- C₁₀H₁₀BrNS [P1̄]: r2SCAN+rVV10 principal EFG component V_zz at the N site -3.42 ×10²¹ V/m², electric field gradient asymmetry η at the nitrogen nucleus 0.11, N quadrupolar coupling magnitude 1.69 MHz, highest NQR transition frequency for N 1.32 MHz, principal EFG component V_zz at the S site 16.4 ×10²¹ V/m², electric field gradient asymmetry η at the sulfur nucleus 0.49
- Rh-Pd-Pt compound RhPd₂Pt₉ [P4/mmm]: r2SCAN calculated E_g 0.00 eV
- Ra-Mg-Pb compound RaMgPb [P4/nmm]: r2SCAN formation energy per atom -0.55 eV per atom
- indium titanium telluride InTi₄Te₈ [R3m]: r2SCAN+rVV10 hull distance 19 meV per atom, E_coh 4.03 eV per atom, ρ 5.94 g cm⁻³, energy of formation including the spin-orbit interaction -0.762 eV per atom
- Ba-Sr-Au compound Ba₄Sr₅Au₂ [P2/m]: r2SCAN+rVV10 mean Bader effective charge Q_B of Ba 0.80 e, mean Bader effective charge Q_B of Sr 0.16 e, mean Bader effective charge Q_B of Au -1.99 e
- Zr-Ni-Cu compound Zr₂Ni₂Cu [Immm]: r2SCAN ħω_p 4.07 eV, root-mean-square Fermi velocity 3.68 ×10⁵ m/s, ρ·λ 11.7 ×10⁻¹⁶ Ω m², lowest plasma frequency ω_p 3.12 eV, largest principal plasma frequency 5.30 eV, figure of merit ρλ along the optimal transport axis 7.42 ×10⁻¹⁶ Ω m²
- cesium potassium rhenium oxide CsK₄ReO₆ [C2/m]: r2SCAN shifted to the HSE06 gap long-wavelength index of refraction 1.93, electronic dielectric constant 3.73, 589 nm refractive index 2.01, zero-frequency electronic birefringence Δn(0) 0.052, Δn(589 nm) 0.066, Abbe number 16
- Tb-Ni-Sn compound Tb₂Ni₂Sn [P4/mbm]: r2SCAN number of electrons in occupied 5p states per Sn atom 2.9, E_F-referenced center of mass of the occupied Sn 5p partial DOS -2.75 eV
- strontium aluminum molybdenum oxide Sr₂AlMoO₆ [I4/mmm]: r2SCAN+U shifted to the HSE06 gap long-wavelength index of refraction 2.18, electronic dielectric constant 4.75, 589 nm refractive index 2.28, zero-frequency electronic birefringence Δn(0) 0.122, Δn(589 nm) 0.133, direct absorption onset at α = 1 μm⁻¹ 3.14 eV
- magnesium thorium neptunium oxide MgThNpO₆ [P3̄1c]: r2SCAN+U magnetization M 0.00 μB per atom
- Sc-Hf-Zr compound ScHf₃Zr₂ [P6̄2m]: r2SCAN principal EFG component V_zz at the Sc site 1.78 ×10²¹ V/m², electric field gradient asymmetry η at the scandium nucleus 0.00, Sc quadrupolar coupling magnitude 9.49 MHz, highest NQR transition frequency for Sc 2.03 MHz, principal EFG component V_zz at the Hf site 15.2 ×10²¹ V/m², electric field gradient asymmetry η at the hafnium nucleus 0.05
- manganese niobium oxide MnNbO₃ [P1̄]: HSE06 magnitude of the largest Mn magnetic moment within atomic spheres 4.15 μ_B
- scandium aluminum germanide Sc₂Al₃Ge₂ [C2/m]: r2SCAN V/N 17.6 Å3/atom
- RbCr3Se3 [P63/m]: r2SCAN shifted to the HSE06 gap real part of the refractive index at 589 nm with the electric field perpendicular to c 2.69, refractive index along the c axis at 589 nm 2.20
- Rb2K3PuO6 [C2/m]: r2SCAN saturation magnetization 0.051 T
- PaIBr₃ [C2/m]: r2SCAN+rVV10 mean Pa Bader volume 21.6 Å3, mean I Bader volume 46.4 Å3, mean Br Bader volume 40.9 Å3
- calcium tantalum germanide CaTaGe [P4/nmm]: r2SCAN (remark: metallic, and in good metals electrons carry most of the heat) electronic thermal conductivity κ_e at 300 K estimated using the Wiedemann-Franz law 18 W/(m·K), bulk modulus divided by modulus of rigidity 1.59, longitudinal wave speed c_L 4.12 km s⁻¹, speed of sound (transverse waves) 2.41 km s⁻¹, average sound speed v_avg 2.67 km s⁻¹, Debye characteristic temperature 284 K, κ_min 0.63 W/(m·K)
- sodium neptunium sulfide Na₅NpS₅ [C2/m]: r2SCAN energy separation to the next valence band of the same spin 0.21 eV
- platinum silicide PtSi₆₄ [R3̄m]: r2SCAN distance between nearest silicon atoms 2.32 Å, minimum Pt–Si interatomic distance 2.40 Å
- Y-Pd-Zn compound Y₃PdZn₂ [P3̄m1]: r2SCAN minimum Y–Zn interatomic distance 3.03 Å, minimum Y–Pd interatomic distance 3.04 Å
- BaNiGa6 [P4/mmm]: r2SCAN V/N 19.1 Å3/atom
- CaLaAgTeSe₂ [Cmcm]: r2SCAN+rVV10 number of electrons in occupied 4d states per Ag atom 9.8, silver 4d band centre (filled states only, valence band top at zero) -4.29 eV, number of electrons in occupied 5d states per La atom 1.9, number of electrons in occupied 4f states per La atom 0.2, lanthanum 4f band centre (filled states only, valence band top at zero) -1.37 eV, number of electrons in occupied 5s states per Te atom 1.8
- ordered Ta₂W₀.₅Mo₂.₅ [P4/mmm]: r2SCAN calculated E_g 0.00 eV
- Mn-Ni-Zn compound MnNiZn₂ [Fm3̄m]: r2SCAN magnetic moment at the Mn site 3.69 μ_B, magnetic moment at the Ni site 0.25 μ_B, magnetic moment at the Zn site -0.04 μ_B
- Fr₂NiPo₂ [Immm]: r2SCAN+rVV10 b-axis hole mass m_h,b 0.84 mₑ, hole effective mass along the a axis 1.9 mₑ, hole effective mass along the c axis 3.3 mₑ
- Y₃MgRhIr₂In₂ [Amm2]: r2SCAN Im ε_inter at ħω = 0.5 eV 80, Im ε_inter at ħω = 0.75 eV 62, Im ε_inter at ħω = 1 eV 32, Im ε_inter at ħω = 1.25 eV 27, Im ε_inter at ħω = 1.5 eV 27, Im ε_inter at ħω = 2 eV 16
- Hf-Ti-Co-Rh compound HfTiCoRh [F4̄3m]: r2SCAN calculated E_g 0.00 eV
- potassium gallium neptunium oxide KGaNpO₅ [C2/c]: HSE06 calculated E_g 3.60 eV
- VRuIrPt [Pmmm]: r2SCAN number of electrons in occupied 5d states per Pt atom 8.7, E_F-referenced center of mass of the occupied Pt 5d partial DOS -4.62 eV
- potassium chromium tin selenide KCrSnSe₄ [Pm]: r2SCAN+rVV10 average spin moment m_s per Cr site including the moments it induces 3 μ_B
- P₂I₂O₉ [Cc]: r2SCAN calculated E_g (direct) 3.08 eV, calculated fundamental gap including spin–orbit effects 3.00 eV
- lutetium magnesium vanadium sulfide Lu₃Mg₂VS₈ [R3̄m]: r2SCAN minimum Mg–S interatomic distance 2.42 Å, minimum V–S interatomic distance 2.52 Å, minimum Lu–S interatomic distance 2.64 Å